Calculated properties

Calculations on W on Hf's site next to Y on Hf's site in monoclinic HfO2 [P21/c] (charge -1, spin 1, about C1 symmetry, nucleus: Hf with 7 O at 2.04 to 2.24 Å, 3.4 Å from the atom with the most spin) with DFT-HSE06 (remark: hardly checked against measurements for such a metal; the isotropic part lacks core polarization) yield a ¹⁷⁷Hf A-tensor eigenvalue of smallest magnitude of 7.94 MHz, a principal component of A(¹⁷⁷Hf) with the second-largest magnitude of 8.40 MHz and a ¹⁷⁷Hf A-tensor eigenvalue of largest magnitude of 8.96 MHz.

Calculations on the reaction 9 Cu(acac)2(g) + 22 Al(CH3)3(g) → Cu9Al4(s) + 18 Al(acac)(CH3)2(g) + 30 CH3(g) (acac: acetylacetonate) with r2SCAN+rVV10//rev-vdW-DF2 (remark: this method missed its lab check, putting depositions too far uphill) yield an electronic energy change of the reaction, ΔE of -1.58 eV, a Gibbs free energy of reaction at 200 °C and 1 bar partial pressure of each gas of -12.81 eV, a Gibbs free energy of reaction at 300 °C and 1 bar partial pressure of each gas of -14.72 eV and a Gibbs free energy of reaction at 400 °C and 1 bar partial pressure of each gas of -16.62 eV.

Calculations on the complex formed by a hydrogen interstitial and the silicon vacancy in α-quartz silica [No. 154] (overall spin moment 1 μB when the defect charge is 0, 0 μB when it is -1, metastable arrangement when it is -1) with DFT-r2SCAN (remark: this method missed its lab check) yield a (0/−1) defect level above the top of the valence band of 3.12 eV and a (0/−1) defect level below the bottom of the conduction band of 3.48 eV.

Calculations on an aluminum substitutional in silver [No. 225] with DFT-r2SCAN (remark: not checked against measurements) yield an Al defect formation energy (reference: elemental bulk Al) of -0.13 eV.

With DD-r2SCAN, we obtain for the complex formed by a zinc-on-gallium antisite defect and a tungsten-on-indium substitution in IGZO [No. 10] (cation-ordered model, 6-fold O-coordinated In site, mean neighbour distance 2.19 Å, spin moment 1 μB at charge +1 and 2 μB at charge 0, higher-energy local minimum at charge +1) a (+1/0) defect level above the top of the valence band of 3.34 eV and a (+1/0) defect level below the bottom of the conduction band of 0.74 eV.

Calculations on the removal of one surface atom as SiF4(g) on pristine (2×2) adatom–rest-atom Si(111) slab after HF adsorption at 5.9 per nm² (1.53 nm² slab cell) with RPBE//r2SCAN+rVV10 (remark: not checked against measurements; a rebuilt layer, which a real surface needn't reach; an upper bound) yield a lowest removal energy found among the sites, with any ligands supplied by the surface of 5.80 eV.

With PBEsol on r2SCAN geometries, we obtain for Co on Rh's site at the coherent twin boundary on (111) in Rh [Fm-3m] (remark: not checked against measurements) a segregation energy on the site near the fault that is lowest in r2SCAN but not in this method, negative if bound of -0.034 eV.

With harmonic transition-state theory on rev-vdW-DF2, we obtain for the reaction Ru(cymene)(tmm)* → Ru(CH2C(CH)CH2)(cymene)* + H* on Ru(0001) precovered with 7.5 O per nm² (1.59 nm² cell, cymene: p-cymene, tmm: trimethylenemethane) (remark: this method missed its lab check on clean surfaces' barriers; may be too fast, as any rise to the separated fragments isn't counted) a log10 of the forward rate coefficient in s⁻¹ at 200 °C of 8.7, a log10 of the forward rate coefficient in s⁻¹ at 300 °C of 9.4 and a log10 of the forward rate coefficient in s⁻¹ at 400 °C of 10.0.

Calculations on an O atom (bonded to 2 In and 2 Zn; 2.08 Å from the defect) at an O vacancy holding two H (charge +2; as one H on metal and a hydroxyl; the missing O was bonded to 1 In and 3 Zn; nearest metals Zn at 1.7 Å, In at 1.9 Å, Zn at 2.2 Å, Zn at 2.7 Å and In at 3.3 Å) in In-Zn-O in the amorphous phase (In:Zn at. ratio 1:2) with DFT-r2SCAN (remark: such values missed their lab check; a learned potential made the glass) yield a ¹⁷O quadrupolar coupling constant C_Q of 1.49 MHz and an asymmetry parameter η of the electric field gradient tensor of 0.55.

Calculations on one C atom on free-standing graphene with a divacancy whose 4 rim atoms are replaced by N (where it lands) with r2SCAN+rVV10 yield a highest harmonic wavenumber of the guest with the sheet frozen of 925 cm^-1, a guest harmonic frequency ω (mode 2 in descending order, sheet held rigid) of 806 cm^-1 and a fixed-sheet ν̃_harm of the 3rd highest guest mode of 374 cm^-1.

Calculations on one Kr atom in OSG network (SiCOH) of composition Si22C22O33H66 with as many CH3 groups as silicon atoms (static structure, most stable location in one simulation box, center-to-nearest-atom distance in undisturbed glass: 2.64 Å, shortest contact: Kr···H 2.80 Å) with r2SCAN+rVV10 (remark: the glass is a bond-switching model) yield a highest harmonic normal-mode frequency of the gas species with the glass network fixed of 70 cm^-1, a harmonic wavenumber ν̃ of the 2nd highest guest mode in a rigid glass matrix of 50 cm^-1 and a 3rd highest harmonic vibrational wavenumber of the guest in the rigid glass of 50 cm^-1.

Calculations on the aqueous equilibrium [MoO(OH)3(H2O)] + NO3⁻ + H⁺ ⇌ [MoO(NO3)(OH)2(H2O)2] (ligand, in any protonation state: nitrate) with PBE0-D3(BJ)/SMD//B3LYP-D4 with 12 explicit outer waters (remark: not checked against measurements, and ωB97M-V/SMD's mean absolute error on binding constants is 2.5 log units) yield a log K value for the reaction at 25 °C of -2.2.

Calculations on B diffusion along the coincidence interface of Ru(0001) with Ta-terminated WC-type TaN(0001) (matched at 16:13 surface cells, rotated by 13.9°, TaN strained by 2.2% and 2.2%) with DFT-r2SCAN (remark: this method missed its lab check; an idealized interface) yield an Em(B_i) along [2-1-10] of 2.75 eV and an Em(B_i) along [01-10] of 2.75 eV.

With ωB97M-V//r2SCAN+rVV10, we obtain for the reaction La* + PF3(g) → La(PF3)* at a top La atom (originally bonded to 8 Cl) on LaCl3(10-10) facet (1.96 nm² slab cell) (remark: not checked against measurements) a ΔE_rxn for the ligand-uptake step of -0.50 eV.

With RPBE//rev-vdW-DF2, we obtain for Mo(acac)3 on the Zn-covered Mo(110) surface (Zn coverage 14.3 nm⁻²) (1.75 nm² cell, acac: acetylacetonate) (remark: the same calculation in rev-vdW-DF2 missed its lab check on clean surfaces; it binds differently on the clean surface) a change in adsorbate binding energy from the clean surface (positive = weakened, negative = strengthened) of 2.74 eV.

Calculations on the band of the symmetric Hf-O stretch of O bonded to two Al and Hf (mixed with the skeletal bend at Al bonded to six O; symmetric Al-O stretch of O bonded to two Al and Hf; one mode per cell) at the reacting site after the step O-H* + (O)2HfCl2* → (O)3HfCl* + HCl (earlier: HfCl4 binds at O-H and loses Cl as HCl, then the grafted group loses Cl as HCl to another O-H) on hydroxylated (0001) surface of α-Al2O3 at a bridging OH coverage of 15.3 nm⁻² (1.4 nm² per periodic cell) with DFT-PBEsol (remark: not checked against measurements; the product may have lower forms) yield an infrared band strength per cell for out-of-plane polarisation of 160 km/mol.

With r2SCAN with HSE06 band edges, we obtain for a tungsten interstitial in Al8SbAs7 [No. 216] (ordered phase of the alloy) (remark: a lower state may be missing; such peaks were too low in GaN) a peak emission energy Eem for hole capture at charge 0 (if radiative) of 0.90 eV.

Calculations on the gas-phase dissociative ionization e⁻ + SiCl(OMe)3 → Si(OMe)3⁺ + Cl + 2 e⁻ with CCSD(T)//ωB97X-D3(BJ) (remark: not checked against measurements) yield an Eth (thermochemical, 0 K) of 11.21 eV.

With optB88-vdW//rev-vdW-DF2, we obtain for Ni(CH2CHCH2)2* → Ni(CH2CHCH2)* + CH2CHCH2* on Al-terminated NiAl(100) (remark: this method puts whole depositions too far uphill) a surface reaction energy ΔE, each adsorbate in its own cell of -1.18 eV.

Calculations on the gas-phase metathesis reaction Sn(N(CH3)2)4 + Al(CH3)3 ⟶ Sn(N(CH3)2)3(CH3) + Al(N(CH3)2)(CH3)2 with ωB97M-V//ωB97X-D3(BJ) yield an Eckart tunneling correction factor for the highest transition state at 100 °C of 1, an Eckart tunneling correction factor for the highest transition state at 200 °C of 1, an Eckart tunneling correction factor for the highest transition state at 300 °C of 1 and an Eckart tunneling correction factor for the highest transition state at 400 °C of 1.

With PBEsol on HSE06 geometries, we obtain for an O vacancy with added H (charge +3; 1.6 Å into the amorphous Al2O3 from the interface; nearest its centre are H at 0.0 Å, O at 1.0 Å and O at 1.7 Å) in a stack of amorphous Al2O3 on (-201) β-Ga2O3 (remark: atoms' shifts narrowly missed their lab check; one small model of the interface; the glass has partly ordered; includes a wider rearrangement of the stack; atoms move off their sites; the passivant doesn't stay bonded at the defect) a defect-induced ΔEB(O 1s) (initial state, one atom 3.4 Å from the defect center, 3rd highest of 3 distinct values there) of 0.16 eV, a defect-induced O 1s core-level binding energy shift (initial-state approximation, single atom at 3.4 Å from the defect centre, 2nd highest in value of 3 groups there) of 0.51 eV, an initial-state ΔBE(O 1s) due to the defect (single atom, highest ΔBE of 3 site types 3.4 Å from defect center) of 0.71 eV and a defect-induced initial-state Al 2p core-level shift for one atom 3.4 Å from the defect center of 0.57 eV.

With TASK, we obtain for an O vacancy with added OH near the interface of SiO2 on Si(001) (model 2) (at a depth of 0.8 Å in the Si from interface 1) (remark: one site in one model; a metastable level in HSE06; a lower structure may be missing; the same calculation in HSE06 missed its lab check) an energy of the 0/-1 charge transition level above the valence-band maximum of silicon of 0.30 eV.

Calculations on V on Ta's site in amorphous Ta50C25N25 (mean over sites) with DFT-r2SCAN (remark: not checked against measurements; a learned potential made the glass; sites were chosen for an easy hop of the host's atom) yield a binding energy to a neighboring Ta vacancy (positive = attractive) of -0.25 eV, an Em into a neighbouring V_Ta of 0.74 eV and an activation energy of the vacancy hop relative to that of Ta itself (difference in barriers minus vacancy binding) of -0.36 eV.

With ωB97X-D3(BJ), we obtain for the reaction of Co(CH2CHCH2)(CO)3 with SiHCl3 to form Co(SiCl3)(CO)3 and CH3CHCH2 in the gas phase (remark: an atom bridges the metal and another atom in the product) a r_Co–Si (new bond in product 1) of 2.15 Å, a BO_Mayer(Co–Si) of the new bond in product 1 of 0.94 and a Hirshfeld atomic charge of cobalt in product 1 of -0.11 e.